Calculated properties

* hydroxylated (0001) surface of α-Al2O3 with a bridging OH density of 15.3 nm⁻², C atom (in C5H5Ru; bonded to H, 2 C and Ru; one of 5 alike) of the adsorbed product of the step O-H* + RuCp2 → O-Ru(C5H5)* + CpH, surface concentration Γ = 0.73 nm⁻²: HSE06 ΔSCF on r²SCAN+rVV10 geometries (remark: its lab check passed, but had no case like this; the product may have lower forms) core-level C 1s binding energy (from the vacuum level of the adsorbate-free surface, calibrated to one measured line) 288.80 eV